Computed values

SnRh₅ (C2/m)
functional: r2SCAN
shortest Rh–Rh distance: 2.66 Å
shortest Rh–Sn distance: 2.73 Å